Computed values

With RPBE//rev-vdW-DF2, we obtain for the OH(ads) layer on hex-MoSi2(10-11) (Si-term.) (1.07 nm² cell) (remark: not checked against measurements; the surface itself rearranges; at best metastable in rev-vdW-DF2) an integral formation energy per adsorbate at 16.9 nm⁻², H2O(g)/H2(g) references of -0.43 eV.
With RPBE//rev-vdW-DF2, we obtain for an adlayer of SiCl on Si/Ti-terminated C54-TiSi2(131) (axes a < b < c) (1.11 nm² cell) (remark: not checked against measurements; at best metastable in rev-vdW-DF2) an adlayer energy of formation normalized per adsorbate, 0.9 adsorbates per nm², reference gases SiH4, HCl and H2 of -1.36 eV and an adlayer energy of formation normalized per adsorbate, 10.9 adsorbates per nm², reference gases SiH4, HCl and H2 of -0.33 eV.
With r2SCAN+rVV10//rev-vdW-DF2, we obtain for acetylacetonate adsorbed on Mo(321) (1.67 nm² cell, acac: acetylacetonate) (remark: not checked against measurements) an adlayer energy of formation normalized per adsorbate, 0.6 adsorbates per nm², reference gases CH4, H2O and H2 of 2.20 eV, an adlayer energy of formation normalized per adsorbate, 1.2 adsorbates per nm², reference gases CH4, H2O and H2 of 2.20 eV, an adlayer energy of formation normalized per adsorbate, 1.8 adsorbates per nm², reference gases CH4, H2O and H2 of 2.24 eV, an adlayer energy of formation normalized per adsorbate, 2.4 adsorbates per nm², reference gases CH4, H2O and H2 of 2.29 eV, an adlayer energy of formation normalized per adsorbate, 3.0 adsorbates per nm², reference gases CH4, H2O and H2 of 2.76 eV and an adlayer energy of formation normalized per adsorbate, 3.6 adsorbates per nm², reference gases CH4, H2O and H2 of 3.00 eV.
With RPBE//rev-vdW-DF2, we obtain for SiH(ads) on Ru(0001) (1.02 nm² cell) an integral formation energy per adsorbate at 1.0 nm⁻², SiH4(g)/H2(g) references of -1.22 eV, an integral formation energy per adsorbate at 5.9 nm⁻², SiH4(g)/H2(g) references of -1.37 eV, an integral formation energy per adsorbate at 7.9 nm⁻², SiH4(g)/H2(g) references of -1.33 eV, an integral formation energy per adsorbate at 9.8 nm⁻², SiH4(g)/H2(g) references of -1.28 eV, an integral formation energy per adsorbate at 11.8 nm⁻², SiH4(g)/H2(g) references of -1.16 eV and an integral formation energy per adsorbate at 13.8 nm⁻², SiH4(g)/H2(g) references of -0.89 eV.